Calculated properties

Crystal	Symmetry	Theory	Remark	Magnetic moment per atom [Bohr magnetons per atom]
Ga₃RhLa	Cmcm, No. 63	r2SCAN	-	0.0
Hg₆Er₂Ca	R3̄m, No. 166	r2SCAN	4f moments left out	0.0
ZnGeN2	I-42d	r2SCAN	-	0.0
α-Li₃N	-	HSE06	-	0.0
TaZr₂YO₈	I4̄2m, No. 121	r2SCAN	-	0.0
AlInO₃	P6₃/mmc, No. 194	r2SCAN+rVV10	-	0.0
NaBiF6	R-3	r2SCAN+rVV10	-	0.0
CdCs₆C₄₈	P2/m, No. 10	PBEsol	-	0.0
RbCuBr2	I4/mcm	r2SCAN+rVV10	-	0.0
Cs2ThBr6	P-3m1	r2SCAN+rVV10	-	0.0
HgTl₂S₂	C2/m, No. 12	r2SCAN	-	0.0
Li2CuBe	F-43m	r2SCAN	-	0.0
BaSbSe2I	Cmcm	PBE	-	0.0
K2Mg2Si2O7	P-31m	r2SCAN+rVV10	-	0.0
ordered K₀.₅Li₀.₅GaSb	P3m1, No. 156	r2SCAN+rVV10	-	0.0
Na2(NO2)(NO3)	C2	PBEsol	-	0.0